Simulation summary

Formula  Symmetry  Case  Method  Remark  Result  experimental value
Mo3ReS4Se4  Pmm2  neutral vacant Se site (next to 3 Mo), 24-atom simulation cell, with respect to the elemental phases  PET-OMAD-S (machine-learned potential)  doubtful: it includes the strain energy of another functional's geometry  formation enthalpy 2.87 eV  -
Ba2BiTaO6  R-3  Ru dopant on a Ta site, 1 of 4 replaced  DFT-r2SCAN  -  total magnetization of the cell 3 μB; maximum site-projected spin moment 1.841 μB  -
FePd2O6  P-31m  -  PBEsol+SOC  -  theoretical band gap 0.00 eV  -
hcp elemental magnesium  P6_3/mmc  neutral H interstitial, 36-atom supercell  DFT-r2SCAN  -  DOS within ~0.4 eV of EF 0.345 states/eV per atom  -
La2Pt3IrSn4  C222  neutral vacant La site, 30-atom supercell  r2SCAN+SOC  -  DOS within ~0.4 eV of EF 0.526 states/eV per atom  -
Hf4O  Fdd2  (010) surface, 13.9 Å film  MACE-MPA-0 (machine-learned potential)  -  γ_surf 2.15 J m-2  -
Mg2AgGaS4  Fmm2  -  DFT-PBEsol  -  average volume per atom 21.7 Å³/atom  -
hcp elemental tin(0001) surface  -  16.0 Å thick  PET-MAD-S 1.6 (machine-learned potential)  -  γ_surf 0.33 J m-2  Sn (phase not stated): mean surface energy 0.685 J/m² (at high temperature, zero creep)
Rb2NaIrCl6  P-3m1  -  DFT-r2SCAN  -  average volume per atom 28.5 Å³/atom  -
Ba2HfS2Se2  I4/mmm  -  DFT-r2SCAN  -  formation energy from the elements -2.21 eV/atom  -
Pt3SeS3Te2  P3m1  neutral S interstitial, 36-atom cell  SG4  -  DOS within ~0.4 eV of EF 0.330 states/eV per atom  -
Zr3Nb2Sn3  P6_3/mcm  -  DFT-r2SCAN  -  DOS within ~0.4 eV of EF 0.641 states/eV per atom  -
K2MgCoH6(11-20) surface  P-3m1  5.7 Å thick  DFT-HSE06  doubtful: it includes the strain energy of another functional's geometry  γ_surf 0.18 J m-2  -
Sc2SbSe(11-20) surface  P-6m2  9.8 Å thick  DFT-PBEsol  -  DOS within ~0.2 eV of EF 0.496 states/eV per atom  -
Ba2Pt5Ga4  Fmmm  Cd substituting for Ga, 1 in 12  DFT-PBEsol  -  DOS within ~0.4 eV of EF 0.368 states/eV per atom  -
La3Pd2Au3  Cmcm  -  DFT-HSE06  -  DOS within ~0.4 eV of EF 0.448 states/eV per atom  -